DFT results

When O interstitial at the asymmetric 86° (8 -9 1 5)/(4 -3 -1 -15) grain boundary in hcp Ru (site at rank 11 of 143 in descending stability according to a machine-learned interatomic potential, solute atoms per area 0.97 nm⁻²) is calculated with RPBE (remark: not checked against measurements), the E_seg relative to the most stable site in bulk Ru (negative if bound) is -1.71 eV.